First-principles data

r2SCAN predicts that Y2Ni2Ge (Immm) has a V/N of 18.1 A^3/atom. diffusion Monte Carlo on cohesion (with LDA's fixed nodes, against r2SCAN+rVV10) gives Ca2Mg2As2O (I4/mmm) a DMC correction to E_coh of -0.36 eV per atom. HSE06 predicts that BaSrHf2O6 (I-42m) has a computed band-gap energy of 5.54 eV. r2SCAN gives RbCoZnP2 (I-4m2) a site magnetic moment (max.) of 1.78 μB, a magnetization of 0.00 T, an abs((N_↑ − N_↓)/(N_↑ + N_↓)) at E_F of 0.0 % and a lowest energy among non-FM spin configurations, referenced to FM of -175.9 meV per magnetic atom.